First-principles data

Task: estimate the MS1 result for V2Pt in Fmmm (on the lattice of V2Ni).
Answer: density of states N(E) averaged over approximately EF ± 0.2 eV 0.874 states/eV per atom and average band velocity magnitude at EF 3.823 10⁵ m/s

Task: estimate the r2SCAN+rVV10 result for Cu2Sb-type MnAlGe (+1% isotropic strain within the (110) plane).
Answer: density of states N(E) averaged over approximately EF ± 0.2 eV 0.329 states/eV per atom, spin polarization near the Fermi level 47.91 %, maximum site-projected spin moment 2.621 μ_B, strain energy Es 2.813 meV atom⁻¹ and mean in-plane stress (negative in compression) 2.877 GPa
In experiments on unstrained MnAlGe (Cu2Sb type, P4/nmm), the ordered moment is 1.7 μB (for Mn, M(I) site).

Task: estimate the optB88-vdW result for Zn2ScPd3 in P4/mmm.
Answer: density of states N(E) averaged over approximately EF ± 0.2 eV 0.312 states/eV per atom

Task: estimate the r2SCAN result for Sn3Si4C3 in R3m (+3% isotropic strain within the (0001) plane) (remark: doubtful).
Answer: density of states N(E) averaged over approximately EF ± 0.2 eV 0.093 states/eV per atom and strain energy Es 17.75 meV atom⁻¹

Task: estimate the HISS result for MgIrZn2 in P4/mmm.
Answer: density of states N(E) averaged over approximately EF ± 0.2 eV 0.324 states/eV per atom and average band velocity magnitude at EF 7.671 10⁵ m/s

Task: estimate the WC result for MoRu2Cu in P4/mmm.
Answer: density of states N(E) averaged over approximately EF ± 0.2 eV 0.704 states/eV per atom and average band velocity magnitude at EF 3.299 10⁵ m/s

Task: estimate the r2SCAN result for AuCu4Ag in F-43m.
Answer: density of states N(E) averaged over approximately EF ± 0.2 eV 0.310 states/eV per atom

Q: What does LDA give for Co4Al3Ge in P4/mmm (-2% isotropic strain within the (001) plane)?
A: The density of states N(E) averaged over approximately EF ± 0.2 eV is 0.622 states/eV per atom, the spin polarization near the Fermi level is 2.50 % and the maximum site-projected spin moment is 0.339 μ_B.

Task: estimate the r2SCAN result for InMnP in P4/nmm (fixed MgMnP cell).
Answer: density of states N(E) averaged over approximately EF ± 0.2 eV 0.571 states/eV per atom, spin polarization near the Fermi level -18.09 % and maximum site-projected spin moment 1.357 μ_B

Task: estimate the sX-LDA result for CdCu in P-6m2.
Answer: density of states N(E) averaged over approximately EF ± 0.2 eV 0.281 states/eV per atom and average band velocity magnitude at EF 13.61 10⁵ m/s

Q: What does LDA give for In3Ge in I4/mmm (fixed In3Sn cell) (remark: doubtful)?
A: The density of states N(E) averaged over approximately EF ± 0.2 eV is 0.460 states/eV per atom.

Q: What does LDA give for ZrCuGaAl in Pmmm?
A: The density of states N(E) averaged over approximately EF ± 0.2 eV is 0.361 states/eV per atom and the average band velocity magnitude at EF is 5.694 10⁵ m/s.

Q: What does HSE06 give for CaAg4P2 in Cmmm?
A: The density of states N(E) averaged over approximately EF ± 0.2 eV is 0.191 states/eV per atom, the Hill-averaged shear modulus GH is 28.90 GPa, the VRH Young's modulus is 77.51 GPa, the polycrystalline Poisson's ratio ν (Hill average) is 0.341, the polycrystalline longitudinal elastic wave velocity vl is 4.191 km s⁻¹ and the transverse sound velocity vt of the polycrystalline aggregate is 2.058 km s⁻¹.

Q: What does r2SCAN give for Ca2HfVN4 in P2/m (on the lattice of Ca2HfTaN4) (remark: doubtful: the cells may be in different spin or electronic states, so their differences needn't come from the stated change)?
A: The density of states N(E) averaged over approximately EF ± 0.2 eV is 0.149 states/eV per atom.

Q: What does PBEsol give for Ba2PtZn in Amm2 (on the lattice of Sr2PtZn)?
A: The density of states N(E) averaged over approximately EF ± 0.2 eV is 0.801 states/eV per atom, the average band velocity magnitude at EF is 3.488 10⁵ m/s, the isotropically averaged Drude plasma energy is 3.583 eV and the ⟨ρλ⟩ (orientational average) is 16.68 10⁻¹⁶ Ω m².

Task: estimate the SG4 result for rhombohedral Ni3C ((10-10) biaxial strain, ε∥ = +2%, ε⊥ = 0).
Answer: density of states N(E) averaged over approximately EF ± 0.2 eV 0.670 states/eV per atom, strain energy Es 10.80 meV atom⁻¹ and mean in-plane stress (negative in compression) 8.696 GPa

Q: What does optB88-vdW give for YCuP in P-62m (on the lattice of YRuP)?
A: The density of states N(E) averaged over approximately EF ± 0.2 eV is 0.839 states/eV per atom.

Q: What does SCAN give for Ru5Al3 in P-6m2?
A: The density of states N(E) averaged over approximately EF ± 0.2 eV is 0.645 states/eV per atom.

Q: What does r2SCAN give for GaAlNAs in P222_1 (+1% isotropic strain within the (010) plane) (remark: doubtful: the average over energy may be far from the value at the Fermi level itself, and can even change the other way)?
A: The density of states N(E) averaged over approximately EF ± 0.2 eV is 0.139 states/eV per atom.

Task: estimate the LDA result for FePdP in P4/nmm.
Answer: density of states N(E) averaged over approximately EF ± 0.2 eV 1.029 states/eV per atom, spin polarization near the Fermi level -49.95 % and maximum site-projected spin moment 0.577 μ_B

Q: What does r2SCAN give for Nb5Ag in P4/mmm?
A: The density of states N(E) averaged over approximately EF ± 0.2 eV is 0.960 states/eV per atom.

Q: What does PBEsol give for TiTa2Nb5 in I4/mmm (fixed TiTa2W5 cell)?
A: The density of states N(E) averaged over approximately EF ± 0.2 eV is 1.373 states/eV per atom.

Q: What does r2SCAN give for Ta2ZnAl in I4/mmm (fixed Ta2AuAl cell)?
A: The density of states N(E) averaged over approximately EF ± 0.2 eV is 0.436 states/eV per atom, the isotropically averaged Drude plasma energy is 5.744 eV, the basal-plane Drude plasma energy ħω_p is 6.319 eV, the ⟨ρλ⟩ (orientational average) is 11.19 10⁻¹⁶ Ω m² and the basal-plane ρλ is 9.773 10⁻¹⁶ Ω m².

Q: What does WC give for NaRbKAs in F-43m?
A: The density of states N(E) averaged over approximately EF ± 0.2 eV is 0.970 states/eV per atom and the average band velocity magnitude at EF is 0.748 10⁵ m/s.